We ran PBE+D3(BJ) on a neutral vacancy on the S sublattice (VS) in HfSTe (P3m1) (27-atom simulation cell) (remark: doubtful) and found that its mean density of states in a window of roughly ±0.4 eV centred on E_F is 0.362 states/eV per atom.